Computed values

Ru (0001), bare, reaction C6H5S* + H2O → PhSH + OH* at a full inhibitor layer of benzenethiol (bound by PhSH → C6H5S* + ½ H2; 1.9 per nm²), simulation cell cross-section 1.57 nm²
functional: r2SCAN+rVV10
lower bound on the imaginary frequency of the transition state: 110 1/cm
zero-point energy correction to the transition-state energy relative to the separated reactants: 0.01 eV